1. one Ru atom adsorbed on 6% biaxially tensile-strained free-standing pristine graphene: RPBE on r2SCAN+rVV10 geometries (remark: not checked against measurements) E_b for penetration through the sheet, from the landing site 4.28 eV
2. one Mn atom on free-standing pristine graphene, at 6% biaxial tension: r2SCAN+rVV10 (remark: not checked against measurements; assumes that the spin changes freely) E_b for penetration through the sheet, from the landing site 3.03 eV
3. Ru (single atom) / free-standing pristine 1L 1H-TaS2: rev-vdW-DF2 (remark: not checked against measurements; a trap on the path costs more to leave) E_b for penetration through the sheet, from the landing site 2.12 eV
4. one Mo atom on a perfect hexagonal SiO2 bilayer sheet without a substrate: RPBE on r2SCAN+rVV10 geometries (remark: not checked against measurements) E_b for penetration through the sheet, from the landing site 1.70 eV
5. one Ir atom on free-standing monolayer 1H-MoS2 with two S vacancies, one in each face and as close as they can be, at 4% biaxial tension: RPBE on r2SCAN+rVV10 geometries (remark: not checked against measurements; leaving the opening costs more) E_b for penetration through the sheet, from the landing site 0.53 eV
6. one Al atom on a free-standing h-BN monolayer with a four-atom vacancy (one B atom plus its three nearest neighbors removed): r2SCAN+rVV10 (remark: not checked against measurements) E_b for penetration through the sheet, from the landing site 1.60 eV
7. one Ca atom on defect-free freestanding single-layer 1T-PtSe2: HSE06+rVV10 on r2SCAN+rVV10 geometries (remark: not checked against measurements; may not be converged) E_b for penetration through the sheet, from the landing site 2.81 eV
8. one K atom on defect-free freestanding single-layer 1T-PtS2: HSE06+rVV10 on r2SCAN+rVV10 geometries (remark: not checked against measurements; assumes that the spin changes freely) E_b for penetration through the sheet, from the landing site 6.66 eV